Simulation summary

Q: What does r2SCAN+rVV10 give for the (001) surface plane of Sr2CoO3 in #71?
A: The surface formation energy is 0.81 J/m².